Formula, Case, Method, Remark, Result
"fourth transition state in the aqueous cleavage of the Si-O bond of SiF-O at a corner of the prism Si6O9, on the edge between its two triangles, whose other corners bear H (a cluster model of SiO2) by H3PO4", "3 further explicit waters, etchant at 1 mol/L, associative path; at this point: Si-O breaks", ωB97M-V/SMD//B3LYP-D4, the vibrations don't confirm a saddle, q_IAO(central Si) 1.94 e; IAO charge on the leaving O -0.91 e
TS4 for the aqueous cleavage of the Si-Sn bond in the SiH2(OH)-SnH3 cluster model of SiGeSn by HF2⁻, "3 further explicit waters, etchant at 1 mol/L, associative path; at this point: H transfer", ωB97M-V/SMD//B3LYP-D4, -, q_IAO(central Si) 1.46 e; IAO charge on the leaving Sn -0.18 e